r2SCAN+rVV10 predicts that orthorhombic Ag3ReBr8 [C222, #21] has a Re-site V_zz of 1.47 ×10²¹ V/m², an EFG asymmetry (Re) of 0.81, a magnitude of e²qQ/h at the Re site of 69.0 MHz and a highest NQR transition frequency for Re of 18.8 MHz.

r²SCAN gives monoclinic Mn5Si [C2/m, #12] a Si-site V_zz of 0.87 ×10²¹ V/m² and an EFG asymmetry (Si) of 0.66.

r²SCAN predicts that rhombohedral Sc2NbC2 [R-3m, #166] has a Sc-site V_zz of 0.34 ×10²¹ V/m², an EFG asymmetry (Sc) of 0.00, a magnitude of e²qQ/h at the Sc site of 1.80 MHz, a highest NQR transition frequency for Sc of 0.387 MHz, a Nb-site V_zz of -3.79 ×10²¹ V/m² and an EFG asymmetry (Nb) of 0.00.

r2SCAN+rVV10 gives C10H16N6NiO6 [P21/c] a Ni-site V_zz of 9.64 ×10²¹ V/m², an EFG asymmetry (Ni) of 0.40, a magnitude of e²qQ/h at the Ni site of 37.8 MHz and a highest NQR transition frequency for Ni of 19.4 MHz.